Simulation summary

[B3LYP] CdEuGeS4 in Ama2, No. 40: heat of formation = -1.1 eV/atom
[AM05] Ba2In2Se5 in Pbca: heat of formation = -1.3 eV/atom
[revPBE] ilmenite magnesium metatitanate: heat of formation = -2.8 eV/atom [measured: formation enthalpy = -1573 kJ/mol (geikielite, rhombohedral, 298 K)]
[r2SCANh] Mn3B4 in Immm, No. 71: heat of formation = -0.2 eV/atom [measured: formation enthalpy = -236.4 kJ/mol (orthorhombic, 298 K)]